compound; symmetry; functional; theoretical Eg [eV]
CdHfO₃; C2/m, monoclinic; HSEsol; 4.0